Sr4Bi2Te (space group I-42d), (001) surface; r2SCAN+rVV10 (remark: may be polar); surface energy σ 0.7 J/m2
KTiAs (001) (space group P4/nmm, No. 129); r2SCAN+rVV10; surface energy σ 0.1 J/m2
Sc6In2O (space group Fm-3m), (311) surface; r²SCAN; surface energy σ 1.4 J/m2
monoclinic Ni3Se4 (001); r2SCAN+rVV10; surface energy σ 0.5 J/m2